First-principles data

crystal; system; theory; remark; energy of dissociation at 0 K [eV]
gas-phase fragmentation of SiFClI⁺ to I⁺ and neutral SiFCl; -; ωB97M-V//ωB97X-D3(BJ); not checked against measurements; 3.63
gas-phase dissociation As(OMe)3⁺ → As(OMe)2 + OCH3⁺ (rearranged); -; ωB97M-V//ωB97X-D3(BJ); not checked against measurements; 1.42
the gas-phase dissociation OsO3F⁻ → OsO2F⁻ + O; -; ωB97M-V//ωB97X-D3(BJ); not checked against measurements; 4.14
gas-phase dissociation Si(nPr)Cl⁺ → SiCl + nPr⁺ (rearranged); -; ωB97M-V//ωB97X-D3(BJ); not checked against measurements; 1.93
the gas-phase dissociation Mo(NtBu)2Me2⁻ → Mo(NtBu)2Me⁻ + CH3; -; ωB97M-V//ωB97X-D3(BJ); "not checked against measurements; a ground state's spin is unsure"; 2.64
gas-phase fragmentation of HfF(NH3)⁺ to F⁺ and neutral Hf(NH3); -; ωB97M-V//ωB97X-D3(BJ); "not checked against measurements; spin-contaminated"; 18.76
the gas-phase dissociation InMe2(GeH3)⁺ → InMe2⁺ + GeH3; -; ωB97M-V//ωB97X-D3(BJ); not checked against measurements; 0.54
gas-phase dissociation Mo(dmae)⁻ (rearranged) → Mo + dmae⁻; dmae: 2-dimethylaminoethoxo; ωB97M-V//ωB97X-D3(BJ); "not checked against measurements; a ground state's spin is unsure"; 2.06
gas-phase dissociation SiCl2(OtBu)⁻ → SiCl(OtBu)⁻ + Cl; -; ωB97M-V//ωB97X-D3(BJ); not checked against measurements; 4.87
gas-phase formation of Cl⁻ and SiCl(PH3) from the loosely held adduct SiCl2(PH3)⁻; -; ωB97M-V//ωB97X-D3(BJ); not checked against measurements; 1.64
the gas-phase dissociation SiMe2(SH)⁻ → SiMe(SH) + CH3⁻; -; ωB97M-V//ωB97X-D3(BJ); not checked against measurements; 3.53
gas-phase fragmentation of SiCl2(OH2)⁺ to Cl⁺ and neutral SiCl(OH2); -; ωB97M-V//ωB97X-D3(BJ); not checked against measurements; 9.29
the gas-phase dissociation BCl(OH)⁻ (in loosely held pieces) → B(OH) + Cl⁻; -; ωB97M-V//ωB97X-D3(BJ); not checked against measurements; 1.51
the gas-phase dissociation GaF(OH)2⁺ → GaF(OH) + OH⁺; -; ωB97M-V//ωB97X-D3(BJ); not checked against measurements; 5.87
gas-phase dissociation Ti(NMe2)(OH)3⁻ → Ti(OH)3⁻ + NMe2; -; ωB97M-V//ωB97X-D3(BJ); not checked against measurements; 3.20
gas-phase fragmentation of the SbFBr2⁻ anion to Br⁻ and neutral SbFBr; -; ωB97M-V//ωB97X-D3(BJ); not checked against measurements; 1.46
gas-phase dissociation GaMeCl2⁻ → GaMeCl⁻ + Cl; -; ωB97M-V//ωB97X-D3(BJ); not checked against measurements; 3.60
gas-phase dissociation CuCp⁻ → Cu⁻ + Cp; -; ωB97M-V//ωB97X-D3(BJ); "not checked against measurements; a structure keeps a stray imaginary mode"; 2.01
gas-phase dissociation SiF2(NHtBu)⁺ → SiF2⁺ + NHtBu; -; ωB97M-V//ωB97X-D3(BJ); not checked against measurements; 6.03
the gas-phase dissociation ScI2(OH)⁻ → ScI(OH) + I⁻; -; ωB97M-V//ωB97X-D3(BJ); not checked against measurements; 2.35
removal of one neutral bromine atom from gaseous SbF2Br⁻ to leave SbF2⁻; -; ωB97M-V//ωB97X-D3(BJ); not checked against measurements; 3.09
gas-phase dissociation ZnCpMe⁻ (rearranged) → ZnCp⁻ + CH3; -; ωB97M-V//ωB97X-D3(BJ); "not checked against measurements; the ion is at best metastable"; 1.02
the gas-phase dissociation C3F8⁻ (much stretched) → i-C3F7⁻ + F; parent molecule: octafluoropropane; ωB97M-V//ωB97X-D3(BJ); "not checked against measurements; the ion is at best metastable"; 2.29
loss of NH2 from gas-phase SnCl2(NH2)⁺ to form SnCl2⁺; -; ωB97M-V//ωB97X-D3(BJ); not checked against measurements; 3.21
gas-phase fragmentation of the NHCl⁻ anion to Cl⁻ and neutral NH; -; ωB97M-V//ωB97X-D3(BJ); not checked against measurements; 0.33
removal of one neutral hydrogen atom from gaseous FeH(CO)4⁻ to leave Fe(CO)4⁻; -; ωB97M-V//ωB97X-D3(BJ); "not checked against measurements; the double hybrid and the other functionals disagree"; 2.87
gas-phase dissociation Co(MeCp)(CO)2⁻ → Co(CO)2 + MeCp⁻; -; ωB97M-V//ωB97X-D3(BJ); "not checked against measurements; the double hybrid and the other functionals disagree; spin-contaminated"; 2.20
unimolecular gas-phase decomposition of the rearranged WI6 monocation to WI5⁺ + I; -; ωB97M-V//ωB97X-D3(BJ); "not checked against measurements; far from the other functionals; a ground state's spin is unsure"; 1.35
the gas-phase dissociation Fe(CO)3(NMe3)⁺ → Fe(CO)2(NMe3)⁺ + CO; -; ωB97M-V//ωB97X-D3(BJ); "not checked against measurements; far from the other functionals; a ground state's spin is unsure"; 0.96
gas-phase dissociation SiMe2(vinyl)⁺ → SiMe(vinyl)⁺ + CH3; -; ωB97M-V//ωB97X-D3(BJ); not checked against measurements; 4.24
the gas-phase dissociation RuCl2(NH2)⁻ → RuCl(NH2)⁻ + Cl; -; ωB97M-V//ωB97X-D3(BJ); not checked against measurements; 3.79
removal of one neutral fluorine atom from gaseous PtF5⁻ to leave PtF4⁻; -; ωB97M-V//ωB97X-D3(BJ); not checked against measurements; 1.83